Calculated properties

Calculations on EuGa (space group C2/m) with r²SCAN yield a volume-normalised absorption cross-section of a small spherical particle in water over 400–700 nm of 21 μm²/μm³ and a volume-normalised absorption cross-section of a small spherical particle in water over 700–1350 nm of 5.8 μm²/μm³. Calculations on RuIn4 (space group Im-3m) with r²SCAN yield a volume-normalised absorption cross-section of a small spherical particle in water over 400–700 nm of 11 μm²/μm³ and a volume-normalised absorption cross-section of a small spherical particle in water over 700–1350 nm of 9.4 μm²/μm³. Calculations on Sc3ZrS4 (space group P2/c) with r²SCAN yield a volume-normalised absorption cross-section of a small spherical particle in water over 400–700 nm of 61 μm²/μm³ and a volume-normalised absorption cross-section of a small spherical particle in water over 700–1350 nm of 3.1 μm²/μm³. Calculations on TiVMo4 (space group C2/m) with r²SCAN yield a volume-normalised absorption cross-section of a small spherical particle in water over 400–700 nm of 10 μm²/μm³ and a volume-normalised absorption cross-section of a small spherical particle in water over 700–1350 nm of 3.7 μm²/μm³. With r²SCAN, we obtain for Ti2V2Ni (space group I4/mmm) a volume-normalised absorption cross-section of a small spherical particle in water over 400–700 nm of 13 μm²/μm³ and a volume-normalised absorption cross-section of a small spherical particle in water over 700–1350 nm of 4.1 μm²/μm³. With r²SCAN, we obtain for Cu2ZnSbS4 (space group I-42m) a volume-normalised absorption cross-section of a small spherical particle in water over 400–700 nm of 8.0 μm²/μm³ and a volume-normalised absorption cross-section of a small spherical particle in water over 700–1350 nm of 4.9 μm²/μm³. Calculations on V4SiC2 (space group Cmcm) with r²SCAN yield a volume-normalised absorption cross-section of a small spherical particle in water over 400–700 nm of 14 μm²/μm³ and a volume-normalised absorption cross-section of a small spherical particle in water over 700–1350 nm of 4.2 μm²/μm³. With r²SCAN, we obtain for ordered Ba0.5Sr0.5Ir (space group Amm2) a volume-normalised absorption cross-section of a small spherical particle in water over 400–700 nm of 12 μm²/μm³ and a volume-normalised absorption cross-section of a small spherical particle in water over 700–1350 nm of 7.1 μm²/μm³.